DFT results

r2SCAN+rVV10 gives Sc2SbS5 in C2/m a mass density of 3.34 g/cm3, an E_compound − E_competing phases of 84 meV/atom and a cohesive energy of 4.73 eV per atom.